Calculations on B on Si's site in 4H-SiC (P63mc) (4H polytype, charge 0, spin 1/2, on the hexagonal site of Si, about Cs symmetry) with HSE06 yield a net unpaired spin on all boron atoms combined of 0.03 electrons, a net unpaired spin on all carbon atoms combined of 0.92 electrons and a net unpaired spin on all silicon atoms combined of 0.06 electrons. Calculations on C substituting for N in hexagonal BN (at the measured lattice, charge 0, spin 1/2, about D3h symmetry) with HSE06 yield a net unpaired spin on all boron atoms combined of 0.15 electrons, a net unpaired spin on all carbon atoms combined of 0.61 electrons and a net unpaired spin on all nitrogen atoms combined of 0.23 electrons. With PBEsol on HSE06 geometries, we obtain for B substituting for Si next to C substituting for N in beta-Si₃N₄ (P6₃/m) (net charge -1, electron spin 1/2, host N site with 3 bonds to Si averaging 1.73 Å, symmetry close to Cs) a net unpaired spin on all boron atoms combined of 0.00 electrons, a net unpaired spin on all carbon atoms combined of 0.68 electrons, a net unpaired spin on all nitrogen atoms combined of 0.25 electrons and a net unpaired spin on all silicon atoms combined of 0.07 electrons. Calculations on a substitutional B dopant next to interstitial Fe in diamond cubic Si (Fd-3m) (0 charge state, S = 3/2, near-C3v symmetry) with HSE06 yield a net unpaired spin on all boron atoms combined of 0.01 electrons, a net unpaired spin on all iron atoms combined of 2.72 electrons and a net unpaired spin on all silicon atoms combined of 0.26 electrons. With r2SCAN on HSE06 geometries, we obtain for B on Si's site next to C on O's site in alpha-quartz SiO2 (P3221) (charge 0, spin 1/2, about C1 symmetry) a net unpaired spin on all boron atoms combined of 0.01 electrons, a net unpaired spin on all carbon atoms combined of 0.74 electrons, a net unpaired spin on all oxygen atoms combined of 0.21 electrons and a net unpaired spin on all silicon atoms combined of 0.04 electrons. With r2SCAN on HSE06 geometries, we obtain for B substituting for Ga in wurtzite GaN (+1 charge state, S = 1/2, near-C3v symmetry) a net unpaired spin on all boron atoms combined of 0.00 electrons, a net unpaired spin on all gallium atoms combined of -0.02 electrons and a net unpaired spin on all nitrogen atoms combined of 1.02 electrons.